First-principles data

O diffusion along the Σ5 (310)[001] symmetric tilt grain boundary in fcc Rh by RPBE (remark: the same calculation in r2SCAN missed its lab check) -> segregation energy referenced to the solute's lowest-energy site in bulk Rh (negative values favor segregation) -1.26 eV